6-atom Ru cluster on bare Ta-terminated θ-TaN(0001), best structure from the search, no reaction with the substrate; RPBE (remark: the same calculation in r2SCAN+rVV10 missed its lab check); cluster binding energy per atom vs. separated adatoms on the surface (positive = bound): -0.34 eV; formation energy per metal atom (reference: bulk metal): -0.21 eV; E_b/n relative to isolated gas-phase atoms (positive = bound): 6.19 eV; ΔE of fission into supported clusters of size 3 and 3: -0.17 eV
cobalt cluster (n = 4) on a bare monoclinic-phase HfO₂(1̄11) substrate, best structure from the search, no reaction with the substrate; rev-vdW-DF2 (remark: the same calculation in r2SCAN+rVV10 missed its lab check; rests on an intact structure that is metastable against reacting with the surface); cluster binding energy per atom vs. separated adatoms on the surface (positive = bound): 1.48 eV; detachment energy of one atom to an isolated adatom: 1.98 eV